Computed values

| Formula | Symmetry | System | Theory | Theoretical band gap [eV] | measured |
|---|---|---|---|---|---|
| Sn$_2$MgAs$_2$ | C2/m | - | OFR2 | 0.00 | - |
| GaAg$_2$Sr | R-3m | [1-100] axis strained by +1.6%, remaining dimensions unchanged | hybrid DFT (HSE06) | 0.00 | - |
| mercury selenide | Pnma | -2.25% (100) biaxial strain, out-of-plane dimension fixed | r2SCANh | 0.85 | unstrained HgSe (F-43m): band gap 0.0 eV (zero-gap material) |
| ZnCuAgSiTeSe$_3$ | P1 | - | hybrid DFT (HSE06) | 1.74 | - |
| Cu$_2$SiS$_2$Te | Imm2 | under 4 GPa | revTPSS | 0.70 | - |
| MgBa$_2$S$_2$Br$_2$ | I4/mmm | - | r2SCANh | 3.53 | - |
| Cu$_2$Mg$_2$Eu$_3$P$_4$ | P-3m1 | - | DFT-LDA | 0.00 | - |
| KAlSiO4 | I-4 | - | RS-DDH | 8.84 | - |